[rev-vdW-DF2] reaction SiH3CH3* → CH3* + SiH3* on Si-terminated IrSi(011) (axes b < a < c) precovered with 5.1 F per nm², in-plane cell area 1.57 nm² (remark: this method missed its lab check on clean surfaces' barriers; the barrier may be too high, as the path starts above the reactants' lowest state; the surface itself rearranges; the layer rearranges into a higher form than its reference, and a lower one may exist): reverse activation barrier from the separately adsorbed products = 3.74 eV, energy of the transition state relative to the gas-phase reactant = 2.30 eV
[r²SCAN+rVV10//rev-vdW-DF2] reaction SiN(CH3)2* → N(CH3)2* + Si* on Ru/Si-terminated CsCl-type RuSi(110) precovered with 14.4 Si per nm², in-plane cell area 0.97 nm² (remark: the same calculation in rev-vdW-DF2 missed its lab check on clean surfaces' barriers; the surface itself rearranges; an adsorbed state may be short-lived): reverse activation barrier from the separately adsorbed products = 0.78 eV